Simulation summary

Formula; System; Functional; Remark; Result
an O vacancy with added H near the interface of Al2O3 on GaN(0001); 1.1 Å into the amorphous Al2O3 from interface 2, the N face, (000-1), of GaN against Al2O3; HSE06; "one site in one model; the defect moves or rebonds away from this site; a lower structure may be missing; the passivant doesn't stay bonded at the defect; includes a wider rearrangement of the stack; its depth differs with its charge; not checked against measurements"; H binding energy at fixed charge state q = +2 (free-atom reference, positive = bound) -0.39 eV
activated complex for fluorine diffusion into the (100) face of copper; the most weakly bound atom of an adsorbed layer of 5.1 F atoms/nm² (3 per cell), with the others left on the surface, between its most stable site on the surface and that 2.15 to 4.3 Å deep; rev-vdW-DF2; the saddle leads to a state with another adatom moved; "lower of the two F vibrational frequencies perpendicular to the path (host atoms fixed) 263 1/cm; vibrational wavenumber of F in the frozen host (upper of two modes normal to the path) 374 1/cm"